Simulation summary

HSE06@PBE run on AsAu₃Se₃ (#161) finished: theoretical bandgap = 1.6 eV